Formula  Space group  Method  Remark  CBM effective mass [m_e]
PbMgSnTe3  Imm2  MVS  -  0.24
CuInSiTe₄  #82  HSE06  doubtful  0.25